Relaxed structures from a DFT study of these cases:
- tricarbonyl(trimethylenemethane)ruthenium adsorbed on bare amorphous HfO2
- the reaction Ru(tmm)(CO)3 → RuC7H6O3* (in which its C bonds to the surface's O; Ru(tmm)(CO)3 = tricarbonyl(trimethylenemethane)ruthenium) on bare amorphous HfO2
- the reaction Ru(tmm)(CO)3 → Ru(tmm)(CO)2* + CO (Ru(tmm)(CO)3 = tricarbonyl(trimethylenemethane)ruthenium) on bare amorphous HfO2

They can include metastable forms and reference structures, such as a clean host or a free molecule. Learned potentials proposed many of the starting structures, and made any amorphous part.

A slab (C7H12Hf28O62Ru), relaxed in r2SCAN+rVV10 with the first 49 atoms held:
110
Lattice="11.0452 0 0 -0.3012 10.8186 0 0 0 32.5" pbc="T T F"
H 3.936 6.808 6
O 4.146 7.474 6.655
H 0.503 1.544 7.021
H 2.618 3.776 7.006
O 1.034 0.885 7.479
O 1.971 3.436 7.627
H 6.892 8.544 7.691
O 1.544 9.102 7.87
O 9.528 8.735 8.066
Hf 3.057 7.979 8.209
H 4.377 10.627 8.22
O 2.018 6.307 8.3
O 4.565 9.685 8.312
O 6.901 8.256 8.61
Hf -0.088 9.996 8.558
O 10.165 4.413 8.75
Hf 2.333 1.742 8.914
O 4.261 1.958 8.916
Hf 1.026 4.792 8.981
H 6.879 6.044 8.958
O 9.872 0.572 9.287
O 6.962 5.309 9.578
O 7.57 2.533 9.751
Hf 8.725 8.243 9.782
O 1.72 0.124 9.932
Hf 5.617 9.168 10.042
O 1.548 3.061 10.13
Hf 8.717 4.309 10.109
O 3.958 7.954 10.117
Hf 5.618 2.347 10.356
O 9.403 6.454 10.39
O 10.53 9.066 10.431
O 5.564 0.263 10.567
Hf 8.797 1.012 10.78
O 7.66 9.826 10.836
O 0.983 5.385 10.872
O 5.046 4.194 10.951
O 6.887 7.56 10.973
O 9.74 2.813 11.216
Hf 6.206 5.764 11.69
O 1.466 8.172 11.661
Hf 0.732 10.249 11.7
Hf -0.152 6.857 11.828
Hf 0.517 3.438 11.92
O 7.726 4.499 11.956
O 4.279 2.08 12.061
O 6.846 1.814 12.203
Hf 3.387 7.977 12.179
O 5.192 9.052 12.168
O 9.96 0.187 12.285
O 4.156 6.134 12.334
O 1.001 1.502 12.38
O 2.826 10.193 12.522
Hf 5.121 0.29 12.637
O 10.293 5.055 12.602
Hf 3.972 3.958 12.715
O 9.428 8.087 12.838
Hf 7.384 8.717 12.753
O 2.001 4.175 13.164
O 6.769 6.884 13.434
Hf 7.42 3.1 13.643
O 5.725 4.41 13.622
O 6.67 10.447 13.564
O 0.477 9.922 13.768
O 0.498 6.819 13.92
Hf 10.757 1.047 14.03
O -0.072 3.139 14.188
O 3.045 8.121 14.265
O 8.762 1.675 14.396
O 4.459 0.294 14.523
O 3.76 2.915 14.514
Hf 10.316 5.132 14.588
O 8.334 4.713 14.723
Hf 10.233 8.575 14.8
O 7.923 8.684 14.913
Hf 2.322 10.195 14.859
Hf 1.906 3.35 15.037
O 1.546 1.283 15.115
O 6.284 2.432 15.191
Hf 7.524 6.548 15.25
Hf 7.642 10.793 15.254
Hf 1.981 6.816 15.353
O 9.671 10.457 15.443
O 3.32 5.214 15.46
O 9.542 6.783 15.62
Hf 5.041 4.111 15.735
O 0.847 4.986 15.85
O 0.96 8.489 15.917
O 6.159 5.69 16.315
Hf 4.917 1.024 16.36
O 6.641 0.081 16.691
H 4.268 7.095 16.744
O 3.08 10.585 16.656
O 4.47 2.826 17.121
H 3.117 8.53 17.181
C 3.61 7.597 17.448
O 7.446 7.817 17.725
H 4.736 5.366 18.439
C 6.495 7.918 18.367
C 3.222 6.914 18.653
O 4.979 0.322 19.105
C 4.151 5.946 19.139
C 4.747 9.998 19.171
Ru 4.827 8.09 19.266
H 2.02 8.592 19.309
C 2.633 7.763 19.641
H 3.966 5.488 20.103
H 2.41 7.35 20.617
C 5.458 7.993 21.067
O 5.82 7.898 22.146

A slab (C7H12Hf28O62Ru), relaxed in r2SCAN+rVV10 with the first 49 atoms held:
110
Lattice="11.0452 0 0 -0.3012 10.8186 0 0 0 32.5" pbc="T T F"
H 3.936 6.808 6
O 4.146 7.474 6.655
H 0.503 1.544 7.021
H 2.618 3.776 7.006
O 1.034 0.885 7.479
O 1.971 3.436 7.627
H 6.892 8.544 7.691
O 1.544 9.102 7.87
O 9.528 8.735 8.066
Hf 3.057 7.979 8.209
H 4.377 10.627 8.22
O 2.018 6.307 8.3
O 4.565 9.685 8.312
O 6.901 8.256 8.61
Hf -0.088 9.996 8.558
O 10.165 4.413 8.75
Hf 2.333 1.742 8.914
O 4.261 1.958 8.916
Hf 1.026 4.792 8.981
H 6.879 6.044 8.958
O 9.872 0.572 9.287
O 6.962 5.309 9.578
O 7.57 2.533 9.751
Hf 8.725 8.243 9.782
O 1.72 0.124 9.932
Hf 5.617 9.168 10.042
O 1.548 3.061 10.13
Hf 8.717 4.309 10.109
O 3.958 7.954 10.117
Hf 5.618 2.347 10.356
O 9.403 6.454 10.39
O 10.53 9.066 10.431
O 5.564 0.263 10.567
Hf 8.797 1.012 10.78
O 7.66 9.826 10.836
O 0.983 5.385 10.872
O 5.046 4.194 10.951
O 6.887 7.56 10.973
O 9.74 2.813 11.216
Hf 6.206 5.764 11.69
O 1.466 8.172 11.661
Hf 0.732 10.249 11.7
Hf -0.152 6.857 11.828
Hf 0.517 3.438 11.92
O 7.726 4.499 11.956
O 4.279 2.08 12.061
O 6.846 1.814 12.203
Hf 3.387 7.977 12.179
O 5.192 9.052 12.168
O 9.96 0.184 12.281
O 4.153 6.142 12.311
O 1.004 1.493 12.375
O 10.307 5.05 12.61
O 2.817 10.198 12.582
Hf 5.125 0.301 12.681
Hf 3.976 3.973 12.721
Hf 7.383 8.721 12.746
O 9.427 8.083 12.841
O 2.005 4.134 13.158
O 6.769 6.896 13.416
Hf 7.433 3.118 13.638
O 5.749 4.443 13.602
O 6.671 10.442 13.578
O 0.477 9.918 13.726
O 0.499 6.817 13.931
Hf 10.758 1.047 14.02
O -0.052 3.118 14.196
O 3.063 8.123 14.258
O 8.756 1.668 14.383
O 3.804 2.919 14.498
O 4.458 0.255 14.605
Hf 10.372 5.122 14.596
O 8.384 4.709 14.692
Hf 10.254 8.558 14.798
Hf 2.281 10.097 14.77
O 7.942 8.665 14.94
Hf 1.949 3.279 15.03
O 1.574 1.235 15.114
O 6.302 2.555 15.241
Hf 7.576 6.539 15.204
O 3.418 5.325 15.253
Hf 7.688 10.776 15.255
Hf 2.023 6.782 15.385
O 9.711 10.452 15.408
O 9.588 6.773 15.647
Hf 5.069 4.253 15.719
O 0.936 4.942 15.825
O 1.02 8.594 15.817
O 6.246 5.77 16.34
Hf 5.009 1.189 16.373
O 6.727 0.247 16.668
O 3.065 10.5 16.713
O 4.365 2.98 17.034
O 2.579 6.963 17.479
C 3.24 10.496 18.063
C 2.43 7.838 18.287
O 4.455 0.492 18.372
O 10.455 9.935 18.359
C 0.477 9.711 18.723
Ru 2.22 9.286 19.352
H 4.717 9.867 20.535
H 3.34 0.796 20.755
C 3.957 9.128 20.755
H 4.294 8.113 20.923
C 2.599 0.038 20.975
H 1.628 0.382 21.309
C 2.736 9.555 21.367
C 1.712 8.565 21.453
H 1.993 7.534 21.623
H 0.726 8.858 21.788

A slab (C7H12Hf28O62Ru), relaxed in r2SCAN+rVV10 with the first 49 atoms held:
110
Lattice="11.0452 0 0 -0.3012 10.8186 0 0 0 32.5" pbc="T T F"
H 3.936 6.808 6
O 4.146 7.474 6.655
H 0.503 1.544 7.021
H 2.618 3.776 7.006
O 1.034 0.885 7.479
O 1.971 3.436 7.627
H 6.892 8.544 7.691
O 1.544 9.102 7.87
O 9.528 8.735 8.066
Hf 3.057 7.979 8.209
H 4.377 10.627 8.22
O 2.018 6.307 8.3
O 4.565 9.685 8.312
O 6.901 8.256 8.61
Hf -0.088 9.996 8.558
O 10.165 4.413 8.75
Hf 2.333 1.742 8.914
O 4.261 1.958 8.916
Hf 1.026 4.792 8.981
H 6.879 6.044 8.958
O 9.872 0.572 9.287
O 6.962 5.309 9.578
O 7.57 2.533 9.751
Hf 8.725 8.243 9.782
O 1.72 0.124 9.932
Hf 5.617 9.168 10.042
O 1.548 3.061 10.13
Hf 8.717 4.309 10.109
O 3.958 7.954 10.117
Hf 5.618 2.347 10.356
O 9.403 6.454 10.39
O 10.53 9.066 10.431
O 5.564 0.263 10.567
Hf 8.797 1.012 10.78
O 7.66 9.826 10.836
O 0.983 5.385 10.872
O 5.046 4.194 10.951
O 6.887 7.56 10.973
O 9.74 2.813 11.216
Hf 6.206 5.764 11.69
O 1.466 8.172 11.661
Hf 0.732 10.249 11.7
Hf -0.152 6.857 11.828
Hf 0.517 3.438 11.92
O 7.726 4.499 11.956
O 4.279 2.08 12.061
O 6.846 1.814 12.203
Hf 3.387 7.977 12.179
O 5.192 9.052 12.168
O 9.952 0.189 12.291
O 4.157 6.131 12.334
O 0.999 1.502 12.382
O 2.826 10.181 12.488
Hf 5.098 0.28 12.63
O 10.293 5.052 12.601
Hf 3.981 3.956 12.725
O 9.429 8.09 12.832
Hf 7.378 8.724 12.753
O 2.008 4.162 13.165
O 6.77 6.888 13.434
Hf 7.421 3.103 13.637
O 5.728 4.417 13.63
O 6.654 10.452 13.572
O 0.477 9.931 13.769
O 0.494 6.817 13.914
Hf 10.755 1.046 14.031
O -0.072 3.137 14.187
O 3.055 8.118 14.273
O 8.758 1.676 14.4
O 4.431 0.26 14.513
O 3.769 2.901 14.537
Hf 10.316 5.131 14.586
O 8.335 4.718 14.724
Hf 10.229 8.582 14.786
O 7.928 8.695 14.897
Hf 2.306 10.169 14.923
Hf 1.906 3.339 15.036
O 1.54 1.277 15.134
O 6.283 2.446 15.184
Hf 7.528 6.557 15.25
Hf 1.979 6.81 15.338
Hf 7.635 10.8 15.256
O 3.329 5.221 15.437
O 9.666 10.46 15.447
O 9.548 6.79 15.616
Hf 5.046 4.138 15.752
O 0.852 4.978 15.846
O 0.975 8.512 15.893
Hf 4.914 1.057 16.305
O 6.174 5.702 16.333
O 6.629 0.118 16.698
O 3.1 10.611 16.693
O 4.491 2.838 17.135
O 3 7.242 17.396
O 7.496 7.883 17.585
C 3.821 7.505 18.169
C 6.599 7.911 18.307
H 3.807 10.401 19.098
H 5.626 10.686 19.24
Ru 5.103 7.916 19.477
C 4.752 10.129 19.554
C 5.353 6.114 20.119
O 5.496 5.058 20.525
H 2.689 8.863 20.668
C 4.764 9.475 20.822
H 6.928 9.527 20.973
C 3.662 8.595 21.06
C 6.038 8.967 21.231
H 3.669 7.975 21.948
H 6.096 8.357 22.123

A slab (C7H12Hf28O62Ru), relaxed in r2SCAN+rVV10 with the first 49 atoms held:
110
Lattice="11.0452 0 0 -0.3012 10.8186 0 0 0 32.5" pbc="T T F"
H 3.936 6.808 6
O 4.146 7.474 6.655
H 0.503 1.544 7.021
H 2.618 3.776 7.006
O 1.034 0.885 7.479
O 1.971 3.436 7.627
H 6.892 8.544 7.691
O 1.544 9.102 7.87
O 9.528 8.735 8.066
Hf 3.057 7.979 8.209
H 4.377 10.627 8.22
O 2.018 6.307 8.3
O 4.565 9.685 8.312
O 6.901 8.256 8.61
Hf -0.088 9.996 8.558
O 10.165 4.413 8.75
Hf 2.333 1.742 8.914
O 4.261 1.958 8.916
Hf 1.026 4.792 8.981
H 6.879 6.044 8.958
O 9.872 0.572 9.287
O 6.962 5.309 9.578
O 7.57 2.533 9.751
Hf 8.725 8.243 9.782
O 1.72 0.124 9.932
Hf 5.617 9.168 10.042
O 1.548 3.061 10.13
Hf 8.717 4.309 10.109
O 3.958 7.954 10.117
Hf 5.618 2.347 10.356
O 9.403 6.454 10.39
O 10.53 9.066 10.431
O 5.564 0.263 10.567
Hf 8.797 1.012 10.78
O 7.66 9.826 10.836
O 0.983 5.385 10.872
O 5.046 4.194 10.951
O 6.887 7.56 10.973
O 9.74 2.813 11.216
Hf 6.206 5.764 11.69
O 1.466 8.172 11.661
Hf 0.732 10.249 11.7
Hf -0.152 6.857 11.828
Hf 0.517 3.438 11.92
O 7.726 4.499 11.956
O 4.279 2.08 12.061
O 6.846 1.814 12.203
Hf 3.387 7.977 12.179
O 5.192 9.052 12.168
O 9.957 0.188 12.289
O 4.154 6.132 12.334
O 1.002 1.502 12.383
O 2.828 10.183 12.505
Hf 5.102 0.283 12.634
O 10.291 5.051 12.599
Hf 3.978 3.958 12.722
O 9.428 8.089 12.831
Hf 7.378 8.723 12.751
O 2.005 4.168 13.166
O 6.766 6.887 13.431
Hf 7.416 3.099 13.642
O 5.727 4.417 13.631
O 6.656 10.451 13.568
O 0.479 9.929 13.768
O 0.494 6.814 13.91
Hf 10.759 1.045 14.032
O -0.07 3.135 14.188
O 3.056 8.119 14.272
O 8.76 1.675 14.398
O 4.439 0.287 14.522
O 3.768 2.915 14.528
Hf 10.316 5.128 14.583
O 8.336 4.712 14.722
Hf 10.23 8.58 14.786
O 7.926 8.691 14.896
Hf 2.318 10.17 14.907
Hf 1.909 3.34 15.037
O 1.546 1.277 15.135
O 6.285 2.444 15.197
Hf 7.527 6.549 15.243
Hf 1.976 6.809 15.334
Hf 7.637 10.797 15.252
O 9.667 10.457 15.445
O 3.328 5.226 15.451
O 9.547 6.786 15.612
Hf 5.044 4.135 15.753
O 0.85 4.978 15.847
O 0.967 8.502 15.892
Hf 4.914 1.04 16.339
O 6.179 5.701 16.335
O 6.635 0.093 16.695
O 3.114 10.569 16.684
O 4.471 2.836 17.13
O 3.009 7.286 17.382
O 7.528 7.9 17.591
C 3.811 7.659 18.126
C 6.607 8.026 18.268
O 5.012 0.333 19.276
C 4.851 10.019 19.331
Ru 5.098 8.112 19.418
H 4.514 5.38 19.991
H 6.328 5.637 20.098
C 5.334 6.041 20.243
H 2.975 7.041 21
C 5.134 7.066 21.219
C 3.834 7.662 21.217
H 7.231 7.623 21.256
C 6.218 7.988 21.361
H 3.653 8.526 21.845
H 6.085 8.857 21.994

A slab (C7H12Hf28O62Ru), relaxed in r2SCAN+rVV10 with the first 49 atoms held:
110
Lattice="11.0452 0 0 -0.3012 10.8186 0 0 0 32.5" pbc="T T F"
H 3.936 6.808 6
O 4.146 7.474 6.655
H 0.503 1.544 7.021
H 2.618 3.776 7.006
O 1.034 0.885 7.479
O 1.971 3.436 7.627
H 6.892 8.544 7.691
O 1.544 9.102 7.87
O 9.528 8.735 8.066
Hf 3.057 7.979 8.209
H 4.377 10.627 8.22
O 2.018 6.307 8.3
O 4.565 9.685 8.312
O 6.901 8.256 8.61
Hf -0.088 9.996 8.558
O 10.165 4.413 8.75
Hf 2.333 1.742 8.914
O 4.261 1.958 8.916
Hf 1.026 4.792 8.981
H 6.879 6.044 8.958
O 9.872 0.572 9.287
O 6.962 5.309 9.578
O 7.57 2.533 9.751
Hf 8.725 8.243 9.782
O 1.72 0.124 9.932
Hf 5.617 9.168 10.042
O 1.548 3.061 10.13
Hf 8.717 4.309 10.109
O 3.958 7.954 10.117
Hf 5.618 2.347 10.356
O 9.403 6.454 10.39
O 10.53 9.066 10.431
O 5.564 0.263 10.567
Hf 8.797 1.012 10.78
O 7.66 9.826 10.836
O 0.983 5.385 10.872
O 5.046 4.194 10.951
O 6.887 7.56 10.973
O 9.74 2.813 11.216
Hf 6.206 5.764 11.69
O 1.466 8.172 11.661
Hf 0.732 10.249 11.7
Hf -0.152 6.857 11.828
Hf 0.517 3.438 11.92
O 7.726 4.499 11.956
O 4.279 2.08 12.061
O 6.846 1.814 12.203
Hf 3.387 7.977 12.179
O 5.192 9.052 12.168
O 9.908 0.168 12.295
O 4.151 6.119 12.324
O 0.954 1.486 12.357
O 2.823 10.193 12.473
Hf 5.106 0.268 12.606
O 10.315 5.046 12.605
Hf 7.39 8.726 12.738
Hf 3.97 3.946 12.754
O 9.416 8.072 12.848
O 2.027 4.065 13.188
O 6.772 6.897 13.411
Hf 7.449 3.106 13.647
O 5.743 4.452 13.641
O 6.668 10.437 13.571
O 0.463 9.912 13.734
O 0.511 6.837 13.913
Hf 10.715 1.03 14.008
O 10.942 3.11 14.231
O 3.07 8.154 14.255
O 8.711 1.647 14.408
O 4.461 0.242 14.482
Hf 10.386 5.13 14.587
O 3.813 2.897 14.695
O 8.383 4.723 14.681
Hf 10.274 8.582 14.794
O 7.931 8.671 14.942
Hf 2.292 10.145 14.905
O 1.504 1.194 15.05
Hf 1.883 3.199 15.145
Hf 7.615 6.571 15.187
O 6.316 2.607 15.275
O 3.518 5.408 15.307
Hf 7.63 10.759 15.266
Hf 2.033 6.816 15.364
O 9.67 10.451 15.438
O 9.605 6.787 15.639
Hf 5.154 4.345 15.674
O 0.956 5 15.778
O 1.023 8.583 15.855
Hf 4.869 1.13 16.196
O 6.286 5.821 16.351
O 6.539 0.172 16.605
O 3.076 10.757 16.652
O 2.41 2.971 17.178
O 4.601 3.021 17.319
O 2.579 6.969 17.523
C 3.396 3.429 17.829
C 2.897 6.135 18.306
Ru 3.307 4.719 19.394
H 0.879 3.261 19.51
C 5.195 4.96 19.553
O 6.324 5.111 19.677
H 0.519 5.015 19.934
C 1.215 4.186 19.964
H 2.798 2.12 20.494
C 3.117 3.064 20.916
C 2.162 4.122 21.037
C 2.686 5.372 21.481
H 2.037 6.239 21.483
H 3.942 3.023 21.617
H 3.496 5.376 22.199

A slab (C7H12Hf28O62Ru), relaxed in r2SCAN+rVV10 with the first 49 atoms held:
110
Lattice="11.0452 0 0 -0.3012 10.8186 0 0 0 32.5" pbc="T T F"
H 3.936 6.808 6
O 4.146 7.474 6.655
H 0.503 1.544 7.021
H 2.618 3.776 7.006
O 1.034 0.885 7.479
O 1.971 3.436 7.627
H 6.892 8.544 7.691
O 1.544 9.102 7.87
O 9.528 8.735 8.066
Hf 3.057 7.979 8.209
H 4.377 10.627 8.22
O 2.018 6.307 8.3
O 4.565 9.685 8.312
O 6.901 8.256 8.61
Hf -0.088 9.996 8.558
O 10.165 4.413 8.75
Hf 2.333 1.742 8.914
O 4.261 1.958 8.916
Hf 1.026 4.792 8.981
H 6.879 6.044 8.958
O 9.872 0.572 9.287
O 6.962 5.309 9.578
O 7.57 2.533 9.751
Hf 8.725 8.243 9.782
O 1.72 0.124 9.932
Hf 5.617 9.168 10.042
O 1.548 3.061 10.13
Hf 8.717 4.309 10.109
O 3.958 7.954 10.117
Hf 5.618 2.347 10.356
O 9.403 6.454 10.39
O 10.53 9.066 10.431
O 5.564 0.263 10.567
Hf 8.797 1.012 10.78
O 7.66 9.826 10.836
O 0.983 5.385 10.872
O 5.046 4.194 10.951
O 6.887 7.56 10.973
O 9.74 2.813 11.216
Hf 6.206 5.764 11.69
O 1.466 8.172 11.661
Hf 0.732 10.249 11.7
Hf -0.152 6.857 11.828
Hf 0.517 3.438 11.92
O 7.726 4.499 11.956
O 4.279 2.08 12.061
O 6.846 1.814 12.203
Hf 3.387 7.977 12.179
O 5.192 9.052 12.168
O 9.912 0.157 12.29
O 0.951 1.483 12.348
O 4.141 6.125 12.334
O 2.81 10.2 12.539
Hf 5.143 0.292 12.639
O 10.312 5.044 12.606
Hf 7.387 8.719 12.745
Hf 3.971 3.947 12.767
O 9.417 8.065 12.848
O 2.014 4.093 13.196
O 6.765 6.898 13.414
Hf 7.447 3.12 13.626
O 5.739 4.445 13.648
O 6.669 10.434 13.585
O 0.46 9.892 13.72
O 0.522 6.832 13.912
Hf 10.711 1.021 13.993
O -0.087 3.098 14.247
O 3.066 8.151 14.253
O 8.734 1.647 14.394
O 4.446 0.314 14.503
Hf 10.398 5.126 14.586
O 3.766 2.971 14.703
O 8.405 4.705 14.688
Hf 10.263 8.572 14.791
Hf 2.316 10.159 14.79
O 7.943 8.67 14.946
O 1.527 1.157 15.004
O 6.302 2.503 15.15
Hf 1.857 3.155 15.184
Hf 7.612 6.54 15.189
Hf 7.644 10.774 15.273
Hf 2.033 6.811 15.369
O 9.684 10.453 15.446
O 3.54 5.507 15.521
O 9.611 6.778 15.639
Hf 5.119 4.306 15.801
O 0.964 5.003 15.792
O 1.021 8.596 15.849
Hf 4.984 1.251 16.248
O 6.35 5.783 16.399
O 6.615 0.197 16.671
O 3.112 10.762 16.651
H 0.485 2.758 17.246
O 4.748 2.988 17.211
H 0.449 0.128 17.523
C 1.545 2.689 17.526
O 2.617 7.343 17.631
H 1.96 3.636 17.874
C 2.57 8.441 18.027
C 1.057 0.345 18.4
C 1.777 1.614 18.401
Ru 2.739 10.204 18.651
C 4.618 10.025 19.148
H 3.686 2.276 19.173
H 0.53 0.129 19.328
C 2.902 1.536 19.301
O 5.655 9.919 19.607
H 2.632 1.377 20.343
C 2.226 9.729 20.384
O 1.879 9.44 21.435

A slab (C6H12Hf28O61Ru), relaxed in r2SCAN+rVV10 with the first 49 atoms held:
108
Lattice="11.0452 0 0 -0.3012 10.8186 0 0 0 32.5" pbc="T T F"
H 3.936 6.808 6
O 4.146 7.474 6.655
H 0.503 1.544 7.021
H 2.618 3.776 7.006
O 1.034 0.885 7.479
O 1.971 3.436 7.627
H 6.892 8.544 7.691
O 1.544 9.102 7.87
O 9.528 8.735 8.066
Hf 3.057 7.979 8.209
H 4.377 10.627 8.22
O 2.018 6.307 8.3
O 4.565 9.685 8.312
O 6.901 8.256 8.61
Hf -0.088 9.996 8.558
O 10.165 4.413 8.75
Hf 2.333 1.742 8.914
O 4.261 1.958 8.916
Hf 1.026 4.792 8.981
H 6.879 6.044 8.958
O 9.872 0.572 9.287
O 6.962 5.309 9.578
O 7.57 2.533 9.751
Hf 8.725 8.243 9.782
O 1.72 0.124 9.932
Hf 5.617 9.168 10.042
O 1.548 3.061 10.13
Hf 8.717 4.309 10.109
O 3.958 7.954 10.117
Hf 5.618 2.347 10.356
O 9.403 6.454 10.39
O 10.53 9.066 10.431
O 5.564 0.263 10.567
Hf 8.797 1.012 10.78
O 7.66 9.826 10.836
O 0.983 5.385 10.872
O 5.046 4.194 10.951
O 6.887 7.56 10.973
O 9.74 2.813 11.216
Hf 6.206 5.764 11.69
O 1.466 8.172 11.661
Hf 0.732 10.249 11.7
Hf -0.152 6.857 11.828
Hf 0.517 3.438 11.92
O 7.726 4.499 11.956
O 4.279 2.08 12.061
O 6.846 1.814 12.203
Hf 3.387 7.977 12.179
O 5.192 9.052 12.168
O 9.958 0.171 12.282
O 4.136 6.126 12.34
O 0.991 1.493 12.368
O 2.828 10.202 12.545
Hf 5.147 0.298 12.649
O 10.291 5.042 12.587
Hf 3.965 3.951 12.745
Hf 7.385 8.718 12.749
O 9.416 8.078 12.85
O 1.998 4.161 13.198
O 6.748 6.898 13.415
O 5.721 4.432 13.646
O 6.677 10.439 13.579
Hf 7.409 3.093 13.655
O 0.485 9.887 13.756
O 0.484 6.828 13.881
Hf 10.755 1.028 14.018
O -0.078 3.113 14.217
O 3.057 8.134 14.241
O 8.76 1.657 14.391
O 4.464 0.343 14.527
O 3.742 2.998 14.624
Hf 10.32 5.116 14.566
O 8.345 4.692 14.703
Hf 10.245 8.56 14.809
Hf 2.354 10.162 14.788
O 7.931 8.672 14.944
O 1.564 1.221 15.067
Hf 1.863 3.287 15.132
O 6.272 2.43 15.167
Hf 7.55 6.535 15.202
Hf 1.969 6.795 15.291
Hf 7.661 10.784 15.267
O 9.691 10.447 15.432
O 3.4 5.381 15.631
O 9.557 6.767 15.613
Hf 5.067 4.228 15.8
O 0.86 5.025 15.785
O 1.003 8.452 15.917
Hf 4.98 1.103 16.375
O 6.265 5.754 16.373
O 3.169 10.498 16.61
O 6.673 0.144 16.707
O 4.689 2.912 17.184
O 1.693 2.906 17.396
C 2.048 1.88 17.876
O 10.578 9.83 18.378
C 0.588 10.284 18.351
Ru 2.605 0.254 18.476
H 5.525 0.214 18.875
H 4.049 8.869 18.993
C 4.655 0.679 19.34
C 3.279 9.339 19.594
H 4.785 1.706 19.656
H 2.574 8.685 20.091
C 3.507 10.637 20.119
C 2.643 0.468 20.655
H 2.73 1.495 20.987
H 1.608 10.685 21.177

A slab (C7H12Hf28O62Ru), relaxed in r2SCAN+rVV10 with the first 49 atoms held:
110
Lattice="11.0452 0 0 -0.3012 10.8186 0 0 0 32.5" pbc="T T F"
H 3.936 6.808 6
O 4.146 7.474 6.655
H 0.503 1.544 7.021
H 2.618 3.776 7.005
O 1.034 0.885 7.479
O 1.971 3.436 7.627
H 6.892 8.544 7.691
O 1.544 9.102 7.87
O 9.528 8.735 8.066
Hf 3.057 7.979 8.209
H 4.377 10.627 8.22
O 2.018 6.307 8.3
O 4.565 9.685 8.312
O 6.901 8.256 8.61
Hf -0.088 9.996 8.558
O 10.165 4.413 8.75
Hf 2.333 1.742 8.914
O 4.261 1.958 8.916
Hf 1.026 4.792 8.981
H 6.879 6.044 8.958
O 9.872 0.572 9.287
O 6.962 5.309 9.578
O 7.57 2.533 9.751
Hf 8.725 8.243 9.782
O 1.72 0.124 9.932
Hf 5.617 9.168 10.042
O 1.548 3.061 10.13
Hf 8.717 4.309 10.109
O 3.958 7.954 10.117
Hf 5.618 2.347 10.356
O 9.403 6.454 10.39
O 10.53 9.066 10.431
O 5.564 0.263 10.567
Hf 8.797 1.012 10.78
O 7.66 9.826 10.836
O 0.983 5.385 10.872
O 5.046 4.194 10.951
O 6.887 7.56 10.973
O 9.74 2.813 11.216
Hf 6.206 5.764 11.69
O 1.466 8.172 11.661
Hf 0.732 10.249 11.7
Hf -0.152 6.857 11.828
Hf 0.517 3.438 11.92
O 7.726 4.499 11.956
O 4.279 2.08 12.061
O 6.846 1.814 12.203
Hf 3.387 7.977 12.179
O 5.192 9.052 12.168
O 9.906 0.168 12.295
O 4.151 6.119 12.324
O 0.953 1.486 12.356
O 2.822 10.193 12.473
Hf 5.107 0.268 12.606
O 10.316 5.046 12.606
Hf 7.391 8.726 12.738
Hf 3.971 3.946 12.754
O 9.416 8.071 12.848
O 2.028 4.063 13.188
O 6.772 6.897 13.411
Hf 7.448 3.107 13.647
O 5.744 4.452 13.64
O 6.668 10.437 13.572
O 0.462 9.911 13.734
O 0.51 6.836 13.913
Hf 10.714 1.03 14.008
O 10.942 3.11 14.232
O 3.07 8.154 14.255
O 8.71 1.647 14.41
O 4.461 0.241 14.482
Hf 10.387 5.131 14.588
O 3.815 2.893 14.697
O 8.384 4.723 14.681
Hf 10.274 8.582 14.796
O 7.931 8.671 14.942
Hf 2.291 10.146 14.905
O 1.504 1.193 15.049
Hf 1.883 3.198 15.144
Hf 7.615 6.571 15.187
O 6.317 2.611 15.277
O 3.517 5.404 15.3
Hf 7.629 10.759 15.267
Hf 2.035 6.816 15.363
O 9.669 10.45 15.439
O 9.605 6.786 15.641
Hf 5.154 4.346 15.675
O 0.958 5 15.779
O 1.023 8.582 15.855
Hf 4.865 1.134 16.193
O 6.286 5.822 16.352
O 6.536 0.176 16.603
O 3.074 10.761 16.651
O 2.408 2.963 17.175
O 4.598 3.028 17.322
O 2.613 6.983 17.511
C 3.389 3.431 17.827
C 2.923 6.148 18.296
H 0.803 3.354 19.408
Ru 3.282 4.722 19.388
C 5.171 4.91 19.596
O 6.301 5.03 19.745
H 0.49 5.117 19.831
C 1.155 4.263 19.88
H 2.643 2.139 20.452
C 2.98 3.069 20.894
C 2.059 4.159 20.986
H 1.993 6.277 21.441
C 2.609 5.387 21.459
H 3.777 2.994 21.623
H 3.394 5.359 22.203
